Relaxed structures from a DFT study of Pd on Zn's site in MgZn7Se8 (F-43m)

They can include metastable forms and reference structures, such as a clean host or a free molecule. Learned potentials proposed many of the starting structures, and made any amorphous part.

A periodic cell (Mg8PdSe64Zn55, charge -1, atomic moments summing to 0.8 μB), relaxed in r2SCAN:
128
Lattice="-11.4043 0 11.4043 0 11.4043 11.4043 -11.4043 11.4043 0" pbc="T T T"
Zn -5.704 2.847 2.857
Zn -8.554 5.701 2.855
Se -4.275 4.274 4.28
Se -7.127 7.128 4.279
Se -9.977 9.975 4.275
Se -12.828 12.829 4.279
Zn -5.702 5.704 5.702
Zn -14.246 8.562 5.739
Zn -8.557 8.557 5.708
Zn -11.403 11.405 5.713
Zn -8.556 14.243 5.733
Zn -14.256 14.251 5.707
Se -7.126 4.274 7.126
Se -4.275 7.128 7.125
Se -12.812 10 7.145
Se -10 12.813 7.147
Se -9.949 7.161 7.163
Se -7.165 9.947 7.165
Se -15.649 12.854 7.16
Se -12.862 15.644 7.161
Zn -5.699 2.848 8.547
Zn -2.85 5.701 8.549
Zn -17.052 8.538 8.539
Zn -8.521 17.049 8.528
Zn -14.25 5.735 8.566
Zn -8.552 5.708 8.551
Zn -11.407 8.56 8.561
Zn -5.705 8.556 8.553
Zn -14.251 11.409 8.563
Zn -8.562 11.407 8.565
Zn -5.724 14.244 8.571
Zn -11.41 14.251 8.565
Se -7.16 7.159 9.946
Se -15.647 15.644 9.94
Se -9.977 4.273 9.97
Se -12.815 7.141 10.003
Se -9.951 9.946 9.953
Se -15.671 9.991 9.996
Se -4.27 9.979 9.97
Se -18.529 12.819 9.965
Se -7.143 12.813 10.004
Se -12.867 12.865 9.962
Se -9.987 15.671 9.992
Se -12.818 18.529 9.963
Zn -8.547 2.85 11.393
Zn -14.258 2.859 11.401
Zn -11.404 5.711 11.401
Zn -2.846 8.55 11.393
Zn -14.252 8.562 11.412
Zn -8.557 8.558 11.404
Zn -17.097 11.412 11.407
Mg -11.406 11.403 11.413
Zn -5.706 11.406 11.402
Zn -14.258 14.26 11.411
Zn -8.561 14.251 11.416
Mg -17.105 17.103 11.409
Zn -11.41 17.102 11.409
Se -12.827 4.274 12.835
Se -10.001 7.139 12.811
Se -18.528 9.97 12.822
Se -7.14 10.002 12.809
Se -15.686 12.84 12.839
Se -4.274 12.828 12.834
Se -12.844 15.688 12.844
Se -9.97 18.529 12.825
Se -15.649 7.158 12.865
Se -12.87 9.955 12.875
Se -21.345 12.862 12.859
Se -9.958 12.866 12.875
Se -18.571 15.644 12.854
Se -7.16 15.646 12.87
Se -15.646 18.571 12.853
Se -12.862 21.344 12.862
Zn -8.557 5.729 14.237
Zn -5.726 8.563 14.233
Zn -14.252 5.707 14.258
Zn -17.102 8.556 14.255
Zn -11.404 8.561 14.255
Zn -19.949 11.406 14.253
Zn -14.259 11.42 14.261
Zn -8.558 11.406 14.256
Zn -22.795 14.264 14.266
Zn -17.11 14.281 14.279
Zn -11.415 14.261 14.261
Zn -14.293 17.11 14.288
Zn -11.407 19.948 14.259
Zn -14.262 22.799 14.267
Se -18.572 12.859 15.648
Se -21.33 15.643 15.649
Se -18.57 18.575 15.571
Se -15.643 21.331 15.646
Se -12.856 7.156 15.653
Se -15.648 9.947 15.65
Se -9.988 9.988 15.678
Se -12.844 12.846 15.688
Se -7.156 12.854 15.655
Se -9.945 15.646 15.653
Se -15.72 15.701 15.7
Se -12.867 18.57 15.653
Zn -8.524 8.53 17.054
Zn -14.251 8.555 17.1
Mg -17.109 11.414 17.11
Zn -11.408 11.414 17.09
Zn -14.294 14.294 17.1
Zn -8.55 14.253 17.102
Mg -22.79 17.097 17.107
Mg -11.416 17.107 17.109
Pd -17.159 17.166 17.141
Mg -17.099 22.784 17.105
Se -12.817 9.969 18.524
Se -9.971 12.822 18.526
Se -15.648 12.863 18.572
Se -18.551 15.58 18.565
Se -12.869 15.65 18.571
Se -21.314 18.547 18.551
Se -15.589 18.575 18.581
Se -18.552 21.32 18.556
Zn -14.247 11.411 19.94
Zn -11.406 14.257 19.941
Zn -22.777 19.943 19.929
Zn -19.942 22.786 19.932
Se -12.858 12.862 21.346
Se -15.644 15.645 21.347
Se -18.552 18.551 21.325
Se -21.339 21.34 21.338
Mg -17.106 17.102 22.8
Zn -19.938 19.942 22.785
Mg -22.803 22.802 22.803

A periodic cell (Mg8PdSe64Zn55, charge +1, atomic moments summing to 2.3 μB), relaxed in r2SCAN:
128
Lattice="-11.4043 0 11.4043 0 11.4043 11.4043 -11.4043 11.4043 0" pbc="T T T"
Zn -2.846 2.844 0.008
Mg -5.702 5.697 0.015
Zn -8.562 8.56 0.009
Zn -2.848 0.008 2.847
Zn -0.008 2.845 2.846
Zn -11.4 8.559 2.849
Zn -8.561 11.399 2.848
Zn -5.706 2.853 2.858
Zn -8.552 5.7 2.857
Zn -2.858 5.7 2.857
Zn -5.706 8.547 2.857
Se -4.28 4.273 4.279
Se -7.131 7.123 4.28
Se -9.977 9.974 4.281
Se -12.833 12.83 4.281
Mg -5.705 0.009 5.705
Zn -8.553 2.852 5.705
Zn -2.859 2.854 5.705
Mg -11.392 5.696 5.707
Zn -5.707 5.699 5.705
Mg -0.014 5.698 5.703
Zn -8.552 8.548 5.705
Zn -2.858 8.547 5.704
Zn -14.234 8.576 5.674
Zn -11.406 11.404 5.693
Mg -5.703 11.388 5.705
Zn -8.577 14.233 5.677
Se -7.132 4.272 7.131
Se -4.28 7.123 7.13
Se -12.833 9.975 7.137
Se -9.981 12.827 7.134
Se -9.946 7.158 7.164
Se -7.164 9.94 7.164
Se -15.65 12.862 7.164
Se -12.868 15.644 7.164
Zn -8.565 0.007 8.563
Zn -11.402 2.844 8.564
Zn -5.707 2.852 8.552
Zn -14.238 5.68 8.573
Zn -8.554 5.699 8.553
Zn -2.858 5.701 8.55
Zn -11.398 8.547 8.555
Zn -5.706 8.548 8.552
Zn -17.138 8.576 8.577
Zn -0.011 8.561 8.561
Zn -14.262 11.414 8.554
Zn -8.551 11.395 8.552
Zn -2.848 11.399 8.561
Zn -5.679 14.234 8.576
Zn -11.417 14.258 8.551
Zn -8.579 17.136 8.578
Se -7.164 7.158 9.946
Se -9.946 9.944 9.946
Se -12.863 12.86 9.948
Se -15.649 15.643 9.944
Se -9.98 4.273 9.98
Se -12.834 7.129 9.98
Se -15.678 9.974 9.981
Se -4.281 9.974 9.977
Se -18.535 12.829 9.981
Se -7.133 12.827 9.981
Se -9.981 15.673 9.981
Se -12.835 18.527 9.978
Zn -8.564 2.845 11.402
Zn -11.407 5.692 11.408
Mg -5.706 5.697 11.393
Zn -14.26 8.547 11.417
Zn -8.555 8.547 11.397
Zn -2.85 8.559 11.4
Zn -17.123 11.402 11.406
Mg -11.406 11.399 11.407
Zn -5.694 11.403 11.406
Zn -14.262 14.254 11.394
Zn -8.551 14.257 11.415
Zn -11.406 17.119 11.405
Mg -11.407 22.803 11.408
Se -12.836 4.274 12.835
Se -9.979 7.128 12.835
Se -18.534 9.973 12.837
Se -7.136 9.974 12.834
Se -15.679 12.824 12.831
Se -4.281 12.83 12.834
Se -12.83 15.671 12.829
Se -9.978 18.527 12.835
Se -15.65 7.158 12.868
Se -12.866 9.942 12.865
Se -21.353 12.859 12.867
Se -9.948 12.86 12.863
Se -18.567 15.646 12.861
Se -7.164 15.644 12.868
Se -15.651 18.56 12.857
Se -12.869 21.344 12.869
Zn -8.573 5.68 14.239
Zn -5.675 8.575 14.235
Zn -17.134 14.233 14.233
Zn -14.232 17.135 14.232
Zn -11.417 8.547 14.259
Zn -14.261 11.392 14.26
Zn -8.554 11.412 14.26
Zn -11.396 14.254 14.261
Se -15.649 9.939 15.649
Se -7.164 12.862 15.65
Se -9.945 15.642 15.649
Se -15.649 21.355 15.65
Se -12.868 7.157 15.65
Se -9.98 9.972 15.678
Se -12.831 12.823 15.678
Se -18.563 12.856 15.654
Se -21.356 15.647 15.651
Se -15.652 15.654 15.652
Se -18.542 18.549 15.675
Se -12.856 18.56 15.652
Zn -8.577 8.576 17.137
Zn -11.407 11.401 17.121
Zn -14.233 14.233 17.133
Pd -17.106 17.085 17.111
Se -12.837 9.973 18.533
Se -9.981 12.829 18.534
Se -15.67 18.553 18.545
Se -15.653 12.856 18.563
Se -12.861 15.646 18.567
Se -18.566 15.654 18.563
Se -21.36 18.561 18.565
Se -18.569 21.356 18.569
Se -12.865 12.858 21.354
Se -15.651 15.647 21.355
Se -18.565 18.56 21.36
Se -21.352 21.345 21.352

A periodic cell (Mg4PdSe32Zn27, charge +2), relaxed in HSE06:
64
Lattice="0 11.4043 0 -11.4043 0 0 0 0 11.4043" pbc="T T T"
Zn -8.572 2.83 0.007
Zn -0.013 5.688 0.007
Zn -5.718 11.391 0.007
Se -4.277 1.447 1.439
Se -7.149 4.254 1.43
Se -1.426 4.266 1.426
Se -9.956 7.128 1.438
Se -4.22 7.185 1.404
Se -7.133 9.971 1.435
Se -1.444 9.96 1.441
Se -9.949 1.451 1.475
Zn -2.832 0.013 2.833
Zn -5.757 2.852 2.836
Zn -8.559 5.64 2.833
Zn -2.782 5.791 2.769
Zn -11.387 8.576 2.832
Zn -5.621 8.601 2.787
Zn -8.546 0.009 2.861
Zn -11.397 2.852 2.857
Se -4.256 4.421 4.23
Se -1.424 7.179 4.223
Se -4.229 9.973 4.225
Se -7.156 1.478 4.261
Se -1.444 1.454 4.278
Se -9.932 4.244 4.258
Se -6.995 7.116 4.256
Se -9.946 9.961 4.28
Zn -2.828 8.572 5.63
Mg -5.688 0.009 5.685
Zn -8.584 2.824 5.721
Zn -2.856 2.861 5.747
Pd -5.751 5.623 5.709
Mg -11.395 5.716 5.685
Zn -0.012 11.392 5.714
Zn -8.546 8.544 5.752
Se -4.316 7.082 7.021
Se -9.995 1.408 7.139
Se -1.442 4.256 7.141
Se -7.147 9.96 7.141
Se -1.449 9.957 7.12
Se -4.265 1.477 7.155
Se -7.176 4.259 7.224
Se -9.935 7.142 7.159
Zn -2.861 0.005 8.538
Zn -11.401 8.548 8.54
Zn -5.716 2.801 8.613
Zn -0.013 2.832 8.562
Zn -2.846 5.632 8.562
Zn -8.62 5.693 8.626
Zn -5.77 8.552 8.558
Zn -8.569 11.391 8.561
Se -1.476 1.449 9.941
Se -4.257 4.236 9.944
Se -7.169 7.147 9.946
Se -1.441 7.125 9.944
Se -9.954 9.93 9.943
Se -4.283 9.964 9.942
Se -7.15 1.395 10.002
Se -10.016 4.25 10.009
Mg -11.394 0.011 11.39
Zn -2.852 2.846 11.399
Mg -5.689 5.716 11.391
Zn -8.556 8.554 11.4
Zn -2.828 8.579 11.374

A periodic cell (Mg4PdSe32Zn27, net moment 2 μB), relaxed in HSE06:
64
Lattice="0 11.4043 0 -11.4043 0 0 0 0 11.4043" pbc="T T T"
Zn -8.56 2.843 0.006
Zn -0.012 5.701 0.006
Zn -5.703 11.392 0.006
Se -4.278 1.436 1.425
Se -7.152 4.252 1.442
Se -1.423 4.272 1.421
Se -9.967 7.125 1.425
Se -4.23 7.175 1.428
Se -7.133 9.981 1.421
Se -1.447 9.957 1.442
Se -9.95 1.454 1.465
Zn -2.84 0.014 2.837
Zn -2.825 5.732 2.818
Zn -11.389 8.564 2.836
Zn -5.673 8.579 2.819
Zn -8.546 0.006 2.857
Zn -11.399 2.858 2.858
Zn -5.705 2.87 2.855
Zn -8.535 5.697 2.855
Se -7.158 1.472 4.247
Se -9.932 4.245 4.248
Se -4.247 4.327 4.239
Se -7.078 7.156 4.239
Se -1.436 7.172 4.228
Se -4.233 9.967 4.229
Se -1.429 1.438 4.275
Se -9.965 9.975 4.274
Mg -5.694 0.011 5.691
Zn -8.582 2.82 5.731
Zn -2.863 2.871 5.699
Pd -5.757 5.646 5.738
Mg -11.393 5.709 5.69
Zn -8.533 8.541 5.698
Zn -2.834 8.569 5.671
Zn -0.013 11.391 5.699
Se -10.007 1.395 7.137
Se -1.448 4.252 7.146
Se -4.258 7.145 7.076
Se -7.151 9.954 7.146
Se -1.429 9.976 7.125
Se -4.25 1.472 7.155
Se -7.224 4.18 7.232
Se -9.933 7.154 7.154
Zn -2.861 0.004 8.539
Zn -2.863 5.695 8.531
Zn -11.401 8.544 8.54
Zn -5.709 8.539 8.531
Zn -5.729 2.817 8.588
Zn -0.013 2.843 8.554
Zn -8.589 5.675 8.586
Zn -8.56 11.389 8.554
Se -1.469 1.452 9.945
Se -4.248 4.243 9.935
Se -7.162 7.155 9.934
Se -9.952 9.935 9.945
Se -7.143 1.394 10.004
Se -10.01 4.261 10.004
Se -1.429 7.125 9.959
Se -4.28 9.975 9.959
Mg -11.396 0.008 11.392
Zn -2.857 2.855 11.399
Mg -5.695 5.71 11.39
Zn -8.549 8.545 11.398
Zn -2.839 8.566 11.38

A periodic cell (Mg4PdSe32Zn27, charge -1, net moment 1 μB), relaxed in HSE06:
64
Lattice="0 11.4043 0 -11.4043 0 0 0 0 11.4043" pbc="T T T"
Zn -5.702 0 0.009
Zn -2.854 2.849 0.001
Zn -0.002 5.697 0.008
Se -4.278 1.425 1.425
Se -7.159 4.245 1.421
Se -1.422 4.278 1.42
Se -9.986 7.131 1.411
Se -4.234 7.17 1.426
Se -7.127 9.987 1.415
Se -9.953 1.452 1.46
Se -1.444 9.967 1.454
Zn -5.695 2.875 2.849
Zn -8.551 5.706 2.828
Zn -2.858 5.705 2.84
Zn -5.708 8.545 2.838
Zn -8.548 -0.001 2.858
Zn -2.857 0 2.86
Zn -0.006 2.852 2.86
Zn -11.401 8.555 2.852
Se -7.156 1.462 4.24
Se -9.945 4.241 4.237
Se -4.292 4.316 4.221
Se -7.12 7.115 4.186
Se -1.451 7.167 4.24
Se -4.242 9.943 4.246
Se -1.436 1.434 4.284
Se -9.972 9.976 4.278
Mg -5.694 0.006 5.691
Zn -0.002 -0.001 5.696
Zn -8.551 2.853 5.73
Zn -2.895 2.907 5.663
Mg -11.395 5.708 5.687
Pd -5.726 5.697 5.72
Zn -8.505 8.505 5.65
Zn -2.853 8.544 5.73
Se -9.989 1.409 7.122
Se -4.246 1.476 7.144
Se -1.457 4.258 7.143
Se -9.929 7.157 7.144
Se -7.139 9.928 7.136
Se -1.409 9.996 7.122
Se -7.193 4.207 7.199
Se -4.199 7.17 7.181
Zn -2.855 0.013 8.534
Zn -0.01 2.851 8.533
Zn -5.656 8.542 8.546
Zn -11.39 8.551 8.535
Zn -8.542 11.385 8.528
Zn -5.733 2.85 8.564
Zn -8.559 5.666 8.561
Zn -2.837 5.734 8.564
Se -1.455 1.457 9.943
Se -4.234 4.243 9.943
Se -7.158 7.165 9.936
Se -9.944 9.953 9.941
Se -7.134 1.399 9.986
Se -10.003 4.265 9.989
Se -1.393 7.141 9.991
Se -4.266 10.005 9.985
Mg -11.397 0.007 11.395
Zn -8.561 2.837 11.392
Mg -5.694 5.708 11.387
Zn -8.55 8.55 11.398
Zn -2.835 8.571 11.391

A periodic cell (Mg4PdSe32Zn27, charge -2), relaxed in HSE06:
64
Lattice="0 11.4043 0 -11.4043 0 0 0 0 11.4043" pbc="T T T"
Zn -2.866 8.539 0.003
Se -9.955 1.45 1.444
Se -4.283 1.402 1.404
Se -7.159 4.246 1.449
Se -1.422 4.26 1.408
Se -10.004 7.122 1.404
Se -7.146 9.984 1.408
Se -1.454 9.951 1.444
Se -4.253 7.153 1.46
Zn -0.004 2.847 2.854
Zn -5.658 2.875 2.868
Zn -2.886 5.641 2.874
Zn -8.53 5.747 2.868
Zn -5.765 8.519 2.874
Zn -0.015 8.536 2.852
Zn -8.558 11.401 2.854
Zn -2.869 11.39 2.852
Se -7.163 1.46 4.232
Se -9.945 4.242 4.232
Se -1.472 7.15 4.24
Se -4.256 9.934 4.24
Se -1.419 1.403 4.264
Se -4.267 4.255 4.253
Se -7.15 7.138 4.254
Se -10.002 9.987 4.264
Zn -2.881 2.874 5.643
Zn -8.531 8.524 5.643
Mg -5.705 0.005 5.689
Zn -8.536 2.87 5.739
Pd -5.756 5.647 5.72
Mg -11.4 5.701 5.689
Zn -0.011 11.394 5.703
Zn -2.89 8.516 5.75
Se -9.997 1.408 7.119
Se -1.463 4.247 7.143
Se -4.276 7.13 7.127
Se -7.158 9.942 7.143
Se -1.423 9.983 7.127
Se -4.247 1.461 7.15
Se -7.169 4.237 7.155
Se -9.945 7.159 7.151
Zn -5.756 2.87 8.524
Zn -0.008 2.854 8.534
Zn -8.536 5.65 8.524
Zn -2.886 5.748 8.514
Zn -5.657 8.52 8.514
Zn -0.006 8.537 8.546
Zn -8.551 11.397 8.534
Zn -2.87 11.4 8.546
Se -1.459 1.453 9.942
Se -4.249 4.243 9.933
Se -7.162 7.157 9.932
Se -9.953 9.947 9.942
Se -7.138 1.409 9.982
Se -9.996 4.268 9.982
Se -1.421 7.122 9.988
Se -4.284 9.985 9.989
Mg -0.002 0 11.393
Zn -2.871 2.846 11.396
Zn -8.55 2.855 11.399
Mg -5.703 5.703 11.393
Zn -0.012 5.68 11.401
Zn -8.56 8.535 11.396
Zn -5.725 11.393 11.402

A periodic cell (Mg4PdSe32Zn27, charge +4), relaxed in HSE06:
64
Lattice="0 11.4043 0 -11.4043 0 0 0 0 11.4043" pbc="T T T"
Zn -2.834 2.832 0.019
Mg -5.698 5.705 0.006
Zn -2.855 8.548 0.024
Zn -8.59 8.563 0.003
Se -4.272 1.419 1.43
Se -9.951 1.469 1.449
Se -7.166 4.249 1.439
Se -1.441 4.279 1.445
Se -10 7.141 1.432
Se -7.146 9.972 1.428
Se -4.263 7.152 1.469
Se -1.463 9.948 1.455
Zn -5.811 2.766 2.785
Zn -0.007 2.841 2.844
Zn -8.621 5.635 2.792
Zn -2.842 5.747 2.83
Zn -5.673 8.588 2.815
Zn -8.596 11.393 2.832
Zn -0.045 8.545 2.856
Zn -2.856 11.382 2.853
Se -7.171 1.416 4.237
Se -9.959 4.251 4.239
Se -4.259 9.934 4.249
Se -1.436 1.425 4.261
Se -4.351 4.208 4.315
Se -7.182 7.11 4.299
Se -1.484 7.141 4.264
Se -10.001 9.969 4.262
Zn -8.586 2.813 5.607
Pd -5.624 5.781 5.627
Zn -0.005 0.008 5.724
Mg -0.003 5.707 5.694
Zn -2.837 8.578 5.66
Mg -5.699 11.39 5.695
Zn -2.805 2.781 5.78
Zn -8.623 8.613 5.772
Se -6.958 4.384 6.99
Se -9.957 1.463 7.119
Se -1.46 4.256 7.146
Se -1.436 9.962 7.127
Se -4.233 1.419 7.158
Se -4.335 7.111 7.19
Se -9.96 7.16 7.152
Se -7.168 9.965 7.158
Zn -8.578 0.015 8.56
Zn -5.582 2.797 8.602
Zn -0.006 2.849 8.556
Zn -2.806 5.632 8.614
Zn -8.579 5.787 8.579
Zn -5.804 8.618 8.631
Zn -0.004 8.557 8.563
Zn -2.831 11.383 8.578
Se -7.132 1.462 9.942
Se -1.457 1.467 9.939
Se -9.956 4.283 9.939
Se -9.95 9.954 9.937
Se -4.233 4.248 9.973
Se -1.435 7.142 9.98
Se -7.167 7.16 9.976
Se -4.271 9.972 9.989
Zn -5.74 0.008 11.396
Mg -0.008 0.001 11.403
Zn -8.577 2.846 11.39
Zn -0.005 5.677 11.395

A periodic cell (Mg4PdSe32Zn27, charge +3, net moment 1 μB), relaxed in HSE06 with forces of up to 0.10 eV/Å left:
64
Lattice="0 11.4043 0 -11.4043 0 0 0 0 11.4043" pbc="T T T"
Zn -2.85 8.554 0.008
Se -4.27 1.435 1.43
Se -7.147 4.256 1.436
Se -1.429 4.274 1.428
Se -9.969 7.132 1.429
Se -4.246 7.157 1.45
Se -7.128 9.975 1.428
Se -9.941 1.463 1.452
Se -1.45 9.953 1.45
Zn -8.558 -0.001 2.843
Zn -5.763 2.821 2.821
Zn 0.001 2.845 2.845
Zn -8.585 5.64 2.82
Zn -2.828 5.739 2.822
Zn -5.665 8.575 2.823
Zn -0.011 8.551 2.848
Zn -2.853 11.393 2.849
Se -7.154 1.449 4.245
Se -9.954 4.249 4.246
Se -1.455 7.156 4.243
Se -4.247 9.949 4.244
Se -1.434 1.438 4.268
Se -4.287 4.287 4.275
Se -7.117 7.115 4.274
Se -9.966 9.969 4.267
Zn -11.402 0.001 5.715
Mg -5.694 0.002 5.689
Zn -8.568 2.834 5.657
Mg -11.402 5.709 5.689
Pd -5.665 5.739 5.668
Zn -2.828 8.575 5.662
Zn -2.829 2.824 5.755
Zn -8.58 8.574 5.754
Se -9.964 1.439 7.117
Se -7.079 4.323 7.075
Se -1.442 4.257 7.142
Se -4.278 7.123 7.12
Se -7.146 9.961 7.142
Se -1.429 9.975 7.124
Se -4.249 1.451 7.151
Se -9.953 7.154 7.15
Zn -8.555 0.003 8.551
Zn -2.848 0 8.554
Zn -11.399 2.847 8.551
Zn -5.66 2.836 8.566
Zn -2.825 5.643 8.582
Zn -8.568 5.742 8.564
Zn -5.76 8.577 8.581
Zn 0.001 8.556 8.554
Se -1.455 1.465 9.937
Se -9.938 9.947 9.937
Se -7.12 1.441 9.96
Se -4.249 4.249 9.953
Se -9.963 4.282 9.96
Se -1.431 7.133 9.967
Se -7.155 7.154 9.951
Se -4.271 9.972 9.966
Mg -11.399 0.004 11.395
Zn -5.722 0.002 11.399
Zn -8.558 2.846 11.394
Zn -2.847 2.845 11.401
Zn -11.402 5.68 11.399
Mg -5.694 5.709 11.4
Zn -8.557 8.555 11.401

A periodic cell (Mg4PdSe32Zn27, charge +2, net moment 2 μB), relaxed in HSE06:
64
Lattice="0 11.4043 0 -11.4043 0 0 0 0 11.4043" pbc="T T T"
Zn -2.857 8.547 0.009
Se -4.271 1.431 1.428
Se -1.428 4.273 1.423
Se -9.974 7.133 1.427
Se -1.455 9.95 1.444
Se -7.13 9.976 1.423
Se -9.942 1.462 1.455
Se -7.151 4.253 1.451
Se -4.249 7.155 1.46
Zn -5.75 2.82 2.826
Zn -0.006 2.839 2.84
Zn -8.586 5.654 2.825
Zn -2.827 5.727 2.826
Zn -5.678 8.576 2.826
Zn -0.011 8.556 2.84
Zn -8.564 11.398 2.84
Zn -2.849 11.393 2.841
Se -7.159 1.449 4.243
Se -9.955 4.244 4.242
Se -1.453 7.158 4.239
Se -4.246 9.95 4.24
Se -1.425 1.421 4.266
Se -4.25 4.259 4.285
Se -7.146 7.152 4.284
Se -9.983 9.979 4.266
Mg -5.695 0 5.695
Zn 0 -0.001 5.708
Zn -8.58 2.825 5.659
Zn -2.815 2.803 5.746
Pd -5.674 5.73 5.669
Mg 0.001 5.708 5.694
Zn -8.602 8.588 5.745
Zn -2.823 8.58 5.659
Se -9.969 1.434 7.128
Se -7.104 4.3 7.098
Se -4.269 7.132 7.123
Se -1.429 9.974 7.131
Se -4.243 1.446 7.162
Se -1.443 4.245 7.152
Se -9.958 7.161 7.162
Se -7.158 9.96 7.151
Zn -8.562 0.001 8.556
Zn -11.402 2.841 8.556
Zn -5.671 2.83 8.562
Zn -2.829 5.645 8.571
Zn -8.574 5.733 8.562
Zn -5.758 8.573 8.57
Zn -0.006 8.556 8.559
Zn -2.848 11.398 8.559
Se -1.457 1.458 9.944
Se -4.248 4.243 9.949
Se -7.16 7.156 9.949
Se -9.945 9.947 9.943
Se -7.128 1.438 9.966
Se -9.966 4.276 9.967
Se -1.436 7.131 9.972
Se -4.273 9.967 9.971
Mg -11.4 0.003 11.397
Zn -5.721 -0.001 11.395
Zn -8.558 2.845 11.4
Zn -2.85 2.843 11.398
Mg -5.696 5.707 11.398
Zn 0 5.682 11.395
Zn -8.561 8.554 11.398

A periodic cell (Mg4PdSe32Zn27, charge +1, net moment 1 μB), relaxed in HSE06:
64
Lattice="0 11.4043 0 -11.4043 0 0 0 0 11.4043" pbc="T T T"
Zn -2.847 2.839 0
Zn -8.556 8.566 0.006
Se -4.275 1.428 1.43
Se -7.157 4.25 1.428
Se -1.409 4.265 1.41
Se -9.975 7.136 1.425
Se -4.231 7.179 1.426
Se -7.125 9.977 1.439
Se -1.446 9.963 1.446
Se -9.942 1.451 1.463
Zn -5.734 2.853 2.823
Zn -8.58 5.658 2.815
Zn -2.779 5.768 2.771
Zn -11.392 8.577 2.841
Zn -5.671 8.556 2.831
Zn -2.847 11.401 2.848
Zn -8.542 0.012 2.863
Zn -11.401 2.842 2.852
Se -9.951 4.242 4.242
Se -4.206 4.32 4.189
Se -1.437 7.176 4.231
Se -4.243 9.943 4.241
Se -1.434 1.432 4.274
Se -7.151 1.482 4.254
Se -7.114 7.085 4.261
Se -9.955 9.974 4.279
Mg -5.69 0.01 5.687
Zn -8.569 2.857 5.704
Zn -2.839 2.86 5.724
Pd -5.686 5.636 5.683
Mg -11.397 5.713 5.687
Zn -8.553 8.544 5.729
Zn -2.845 8.549 5.676
Zn -0.003 11.397 5.708
Se -9.974 1.424 7.126
Se -4.257 1.483 7.148
Se -1.44 4.254 7.148
Se -4.273 7.089 7.122
Se -7.143 9.948 7.139
Se -1.443 9.974 7.12
Se -7.174 4.315 7.178
Se -9.954 7.161 7.16
Zn -2.863 0.01 8.537
Zn -0.004 8.563 8.546
Zn -8.552 11.393 8.546
Zn -0.006 2.838 8.551
Zn -5.702 2.852 8.576
Zn -8.612 5.728 8.613
Zn -2.823 5.66 8.581
Zn -5.736 8.549 8.559
Se -1.464 1.451 9.937
Se -9.944 9.946 9.939
Se -7.133 1.421 9.971
Se -4.241 4.239 9.954
Se -9.997 4.26 9.989
Se -1.425 7.137 9.969
Se -7.167 7.165 9.956
Se -4.279 9.977 9.953
Mg -11.393 0.011 11.39
Zn -8.563 2.834 11.399
Mg -5.691 5.712 11.393
Zn -0.001 5.702 11.401
Zn -2.837 8.581 11.385
Zn -5.71 11.398 11.402

A periodic cell (Mg4PdSe32Zn27, charge +1, net moment 3 μB), relaxed in HSE06:
64
Lattice="0 11.4043 0 -11.4043 0 0 0 0 11.4043" pbc="T T T"
Zn -8.557 8.56 0.001
Se -4.273 1.425 1.424
Se -7.151 4.25 1.438
Se -1.421 4.271 1.419
Se -9.976 7.132 1.423
Se -4.241 7.164 1.449
Se -7.128 9.979 1.424
Se -1.447 9.956 1.444
Se -9.942 1.46 1.455
Zn -8.554 0.001 2.849
Zn -5.736 2.829 2.82
Zn 0 2.844 2.847
Zn -8.578 5.662 2.82
Zn -2.824 5.73 2.819
Zn -5.678 8.57 2.828
Zn 0 8.563 2.843
Zn -2.845 11.397 2.843
Se -7.16 1.456 4.238
Se -9.953 4.244 4.242
Se -1.454 7.164 4.238
Se -4.243 9.947 4.24
Se -1.427 1.426 4.27
Se -4.26 4.252 4.254
Se -7.152 7.139 4.253
Se -9.973 9.976 4.271
Mg -5.694 0.008 5.69
Zn -8.569 2.837 5.676
Zn -2.826 2.831 5.73
Mg -11.4 5.713 5.69
Pd -5.681 5.719 5.679
Zn -8.571 8.572 5.733
Zn -2.834 8.568 5.676
Zn -11.402 11.402 5.704
Se -9.969 1.431 7.123
Se -7.116 4.288 7.114
Se -1.444 4.251 7.147
Se -7.152 9.957 7.148
Se -1.427 9.978 7.124
Se -4.241 1.456 7.156
Se -4.258 7.14 7.151
Se -9.951 7.162 7.155
Zn -2.851 0.001 8.549
Zn 0 2.845 8.55
Zn -5.678 2.836 8.568
Zn -8.574 5.732 8.571
Zn -2.824 5.662 8.576
Zn -5.738 8.573 8.57
Zn -0.003 8.559 8.552
Zn -8.555 11.4 8.551
Se -1.458 1.46 9.939
Se -7.159 7.163 9.949
Se -9.945 9.947 9.942
Se -7.128 1.431 9.966
Se -4.245 4.243 9.951
Se -9.971 4.272 9.967
Se -1.425 7.133 9.972
Se -4.273 9.977 9.97
Mg -11.396 0.011 11.392
Zn -8.556 2.844 11.399
Zn -2.848 2.843 11.403
Zn -11.401 5.698 11.398
Mg -5.694 5.713 11.396
Zn -2.844 8.564 11.4
Zn -5.707 11.403 11.399
